Computed values

According to ωB97M-V//ωB97X-D3(BJ), the gas-phase dissociation Ni(CO)3(PF3)⁺ → Ni(CO)2(PF3) + CO⁺ (remark: not checked against measurements; the double hybrid and the other functionals disagree) has a dissociation energy (T = 0 K) of 7.41 eV.
According to ωB97M-V//ωB97X-D3(BJ), the fragmentation of gas-phase FeBr₂(CO)⁺ to CO⁺ and neutral FeBr₂ (remark: not checked against measurements) has a dissociation energy (T = 0 K) of 5.28 eV.
According to ωB97M-V//ωB97X-D3(BJ), Cl atom loss from gas-phase AlCl₂(NC₄H₈)⁻ to give AlCl(NC₄H₈)⁻ (ligand: pyrrolidino) (remark: not checked against measurements) has a dissociation energy (T = 0 K) of 3.93 eV.
At the ωB97M-V//ωB97X-D3(BJ) level, loss of Br⁻ from gaseous RuBr(CO)₂⁻ to give Ru(CO)₂ (remark: not checked against measurements; unsure, as CCSD(T) disagrees) shows a dissociation energy (T = 0 K) of 2.76 eV.
At the ωB97M-V//ωB97X-D3(BJ) level, the gas-phase dissociation SbH2(vinyl)⁻ → SbH2⁻ + C2H3 (remark: not checked against measurements; the ion is at best metastable) shows a dissociation energy (T = 0 K) of 0.87 eV.
According to ωB97M-V//ωB97X-D3(BJ), the gas-phase dissociation CH2SiMe3⁻ → SiMe3 + CH2⁻ (parent molecule: trimethylsilylmethyl radical) (remark: not checked against measurements) has a dissociation energy (T = 0 K) of 4.65 eV.
At the ωB97M-V//ωB97X-D3(BJ) level, gas-phase elimination of the OH⁻ anion from Ir(OH)₂⁻ to leave Ir(OH) (remark: not checked against measurements) shows a dissociation energy (T = 0 K) of 4.09 eV.
According to ωB97M-V//ωB97X-D3(BJ), the gas-phase dissociation SbH2Br⁺ (rearranged) → SbH2 + Br⁺ (remark: not checked against measurements) has a dissociation energy (T = 0 K) of 5.22 eV.